{"formula": "Zn2Au2Ca3Sb4", "sg": "P-3m1", "case": "(0001) in-plane biaxial strain of +2.4%", "xc": "WC", "average DOS within approximately ±0.4 eV of the Fermi level [states/eV per atom]": 0.135}